Simulation summary

(11-22)-oriented GaSeCl surface (P3m1, trigonal) by r2SCAN+rVV10 -> surface energy 0.4 J/m²